r²SCAN run on WFePd4 (P4/mmm) finished: bulk elastic modulus = 201 GPa